Calculated properties

ωB97M-V/SMD//B3LYP-D4 run on aqueous scission of the silicon–germanium bond in SiH(GeH3)2-GeH3 (a molecular model for SiGe) by HF in the presence of H3O⁺, 3 more waters included explicitly, 1 mol dm⁻³ etchant with its components already associated, proceeds directly with no adduct (remark: this method missed its lab check) finished: Gibbs free energy of the reactant complex relative to the separated reactants at 25 °C = 31.9 kJ/mol, free-energy barrier from the separated reactants at 25 °C for forming Si–F and breaking Si–Ge with 3 H transfers = 133.3 kJ/mol, Gibbs free energy of the product complex relative to the separated reactants at 25 °C = -35.4 kJ/mol